With r²SCAN+rVV10, we obtain for zinc blende GaN co-doped with 4.17% Mg and 4.17% Ge on the cation sites (stress-free, one quasi-random Ga44Mg2Ge2N48 cell) an average AIM (Bader) charge of Ga of 1.65 e, an average AIM (Bader) charge of Ge of 2.06 e, an average AIM (Bader) charge of Mg of 1.69 e and an average AIM (Bader) charge of N of -1.67 e.

Calculations on layered hexagonal (held flat) GaN with Sr on 16.7% of the cation sites and Sn on 16.7% of the cation sites (stress-free, one quasi-random Ga32Sr8Sn8N48 cell) with r²SCAN+rVV10 yield an average AIM (Bader) charge of Ga of 1.62 e, an average AIM (Bader) charge of Sr of 1.44 e, an average AIM (Bader) charge of Sn of 2.04 e and an average AIM (Bader) charge of N of -1.66 e.

With r²SCAN+rVV10, we obtain for zinc blende GaN co-doped with 16.7% Li and 16.7% Nb on the cation sites (stress-free, one quasi-random Ga32Li8Nb8N48 cell) an average AIM (Bader) charge of Ga of 1.63 e, an average AIM (Bader) charge of Nb of 2.34 e, an average AIM (Bader) charge of Li of 0.88 e and an average AIM (Bader) charge of N of -1.62 e.